compound & theory & remark & result \\
\hline
Mg₀.₁₈₇₅Zn₀.₈₁₂₅Se/CdS heterostructure, coherently strained to (001)-oriented GaAs & HSE06 with spin–orbit coupling & - & conduction-band edge of CdS above that of Mg0.1875Zn0.8125Se -0.887 eV; valence-band edge of Mg0.1875Zn0.8125Se above that of CdS 0.440 eV; calculated energy gap of Mg0.1875Zn0.8125Se 2.490 eV; calculated energy gap of CdS 2.043 eV \\
MgSe/In₀.₄₃₇₅Al₀.₀₆₂₅Ga₀.₅As heterostructure, coherently strained to (110)-oriented GaAs₀.₄₃₇₅Sb₀.₅₆₂₅ & HSE06 with spin–orbit coupling & this method failed a lab check: barrier for electrons & conduction-band edge of In₀.₄₃₇₅Al₀.₀₆₂₅Ga₀.₅As above that of MgSe -0.981 eV \\